Formula  Space group  Case  measured  Functional  Result
defect chalcopyrite mercury gallium telluride  -  -  -  HSEsol  computed band gap 1.5 eV
Cs₄BSe₂I₃  P4/mmm  -  -  DFT (r2SCAN)  net magnetic moment 0.0 μB per atom
CsZnAs  P6₃/mmc  -  -  r2SCAN+rVV10  formation energy -0.6 eV per atom
HgHfO₃  R3̄c  -  -  DFT (r2SCAN)  net magnetic moment 0.0 μB per atom
TlAgCd₂S₄  P4̄2c  -  -  r2SCAN+rVV10  formation energy -0.5 eV per atom
Mg₂Cr(PO₄)₂  P1̄  -  -  r2SCAN+U  computed least direct gap 2.46 eV
PbCuO₂  Imma  -  -  r2SCAN+rVV10  formation energy -1.0 eV per atom
MgSiF6  P312  -  -  DD-r2SCANH  excess of the least direct gap over the band gap by DD-r2SCANH 0.00 eV
YPd₃Si₂  Imma  -  -  DFT (r2SCAN)  bulk modulus 152 GPa
PtBrCl  P1̄  compare: mixture  -  LDA against the same mixture  energy in LDA above the mixture of its competing phases 57 meV per atom
stannite Cu₂HgGeTe₄  -  -  density = 6.743 g/cm³ (tetragonal, calculated from X-ray cell)  r2SCAN+rVV10  density 6.71 g/cm³; energy above competing phases 1 meV/atom; cohesive energy 3.01 eV/atom
AsI₃ (arsenic triiodide)  R3̄  -  -  r2SCAN+rVV10  lattice energy 100.2 kJ/mol